Calculated properties

compound, symmetry, system, method, remark, result, experiment
Mg3Ag5, C222, -, DFT-PBEsol, -, ρ_calc 7.341 g cm⁻³; average nearest-neighbour interatomic distance 2.814 Å; length of lattice vector a 5.650 Å; b 8.619 Å; lattice parameter c 5.687 Å; mean bond length at the Ag site for 12-fold coordination 2.909 Å, -
HfTiN, Cmmm, "(010) surface, 7.5 Å film", DFT-PBEsol, -, E_surf 2.82 J/m^2, -
rutile (titania), -, -, DFT-PBE, -, theoretical direct band gap 1.857 eV, smallest direct gap = 3.2 eV (rutile)
nickel monosulfide, P42/mmc, -, DFT-PBEsol, -, length of lattice vector a 3.276 Å; lattice parameter c 5.694 Å, -
alpha′-Ag3In, Pm-3m, "neutral C(i) center, 32-atom host supercell", DFT-PBE, doubtful, electronic DOS in a window of about ±0.4 eV centered on the Fermi energy 0.289 states/eV per atom, -
MgZnSe2, R-3m, "neutral H interstitial, 28-atom cell, from the pure elements", DFT-PBE, -, formation energy 1.09 eV, -
Pt2GeSi, P4mm, -, MACE-MPA-0 (machine-learned potential), -, E_f -0.47 eV/atom, -
hcp scandium(10-10), -, 11.5-Å-thick slab, r2SCAN+rVV10, -, electronic DOS in a window of about ±0.2 eV centered on the Fermi energy 1.758 states/eV per atom, -
Ti2NbN3(001), I4/mmm, 19.2-Å-thick slab, DFT-PBEsol, -, electronic DOS in a window of about ±0.2 eV centered on the Fermi energy 0.426 states/eV per atom, -
t-zirconium oxide, -, -, BLYP, -, theoretical bandgap energy 4.01 eV, band gap = 5.8 eV (tetragonal)
chalcopyrite ZnGeAs2, I-42d, "(110) surface, 4.1 Å film", PET-OMat-S (machine-learned potential), -, E_surf 0.47 J/m^2, -
Sc3GaN4, P4/mmm, "neutral V(N) center (next to 4 Ga and 2 Sc), 32-atom host supercell", DFT-r2SCAN, -, average outward displacement of the defect's nearest neighbors 0.039 Å; maximum host-atom displacement 0.535 Å, -